First-principles data

Crystal	Symmetry	System	Theory	Remark	Result	measured
orthorhombic MoCoB	Pnma	-	r²SCAN	-	density 9.11 g/cm³; energy above competing phases 5 meV/atom; cohesive energy 5.90 eV/atom; states at Fermi level 0.26 per eV per atom	-
hexagonal NbHTe₂	P6₃/mmc	-	r2SCAN+rVV10	-	calculated band gap 1.2 eV	-
orthorhombic MgAl₂GeN₄	Pmn2₁	-	r²SCAN	-	mean surface energy of the equilibrium shape 2.32 J/m²; flatness of the equilibrium shape 1.05; formation energy of a 5 nm particle -0.969 eV per atom	-
orthorhombic Bi₂InNbO₇	Imma	-	HSE	-	calculated least direct gap 3.10 eV	Bi2InNbO7 (Fd-3m): band gap = 2.7 eV
tetragonal CaGaN	P4/nmm	(001) facet	r²SCAN	on (001), nearest to Ca and N	barrier to splitting gaseous H2 in r2SCAN 0.155 eV; barrier to splitting adsorbed H2 in r2SCAN 0.22 eV; transition-state energy for splitting H2 in r2SCAN 0.15 eV	-
orthorhombic Nb₅Ir	Cmmm	-	r²SCAN	-	density 10.57 g/cm³; energy above competing phases 27 meV/atom; cohesive energy 6.85 eV/atom; states at Fermi level 0.53 per eV per atom	-
trigonal Sr₉Sn₃O₂	P3̄m1	-	r2SCAN+rVV10	with most of the surface rearranged	elongation of the equilibrium shape 1; flatness of the equilibrium shape 1.021; share of the equilibrium shape on its main form of face 48 %; mean surface energy of the equilibrium shape 0.68 J/m²; formation energy of a 5 nm particle -1.198 eV per atom; sphericity of the equilibrium shape 0.93	-
Al10Si2O19	Pm	-	r²SCAN	-	density 3.02 g/cm³; energy above competing phases 75 meV/atom; cohesive energy 6.38 eV/atom	Al5SiO9.5 (alloy, mullite, Pbam): density = 3.1 g/cm³ (single crystal, 298 K)
monoclinic NaCuO₂	C2/m	(101̄) facet	r²SCAN	-	ionization energy 5.6 eV	-
monoclinic NaGeSbO₅	C2/c	-	r²SCAN	-	shear modulus 53 GPa; Young's modulus 136 GPa	-
monoclinic In₃₂IrS₃₁	Cm	-	r²SCAN	-	density 5.23 g/cm³; energy above competing phases 46 meV/atom; cohesive energy 3.39 eV/atom; states at Fermi level 0.00 per eV per atom	-
LiWO2(AsO4)	Pna21	-	r²SCAN	-	magnetic moment 0.0 μB per atom	-
monoclinic Dy₂Ta₃Ge₄	P2₁/c	(001) facet	r²SCAN	-	surface energy 1.9 J/m²	-
Ba8Bi15PO48	P312	gap: HSE06, wavelength: 589, thickness: 500	an independent-particle absorption spectrum with spin-orbit coupling (r2SCAN, with HSE06's shift)	-	calculated height of the onset of absorption above the band gap with spin-orbit coupling 0.81 eV; refractive index at 589 nm with spin-orbit coupling 2.09; birefringence at 589 nm with spin-orbit coupling 0.095	-
cubic Nb₂TcOs	Fm3̄m	-	r²SCAN	-	magnetic moment 0.0 μB per atom	-
Fe7Co2	P-3m1	(11-20) surface	r²SCAN	-	adsorption energy of F by r2SCAN -1.368 eV	-
LiTlMgSe3	Cm	-	r2SCAN+rVV10	-	density 4.92 g/cm³; energy above competing phases 26 meV/atom; cohesive energy 3.27 eV/atom	-
orthorhombic IrCuAl₂	Cmme	-	r2SCAN+rVV10	-	volume 13 Å³ per atom	-
YMgHg2	Fm-3m	-	r²SCAN	-	density 9.45 g/cm³; energy above competing phases -87 meV/atom; cohesive energy 2.22 eV/atom; states at Fermi level 0.29 per eV per atom	-
monoclinic ScP₅	P2₁/m	(110) facet	r²SCAN	-	surface energy 0.7 J/m²	-
orthorhombic Y₂Ag₂Zn	Immm	-	r2SCAN+rVV10	the magnetic order is undecided	largest atomic moment 0.09 μB; magnetisation 0.05 T; size of the spin polarisation at Fermi level 20 %	-
La2Be2GeO7	P-421m	-	an estimate of Ce³⁺'s light (r2SCAN+U ΔSCF and a learned potential's force constants, scaled to measurement)	-	estimated energy of Ce³⁺'s 5d-4f emission 3.37 eV	-
trigonal CuScSe₂	P3m1	v_Se⁰ defect	r²SCAN	-	change of the net moment by a vacancy 0.00 μB	-
IrTaO4	I41md	-	r2SCAN+rVV10	-	calculated band gap 1.4 eV	-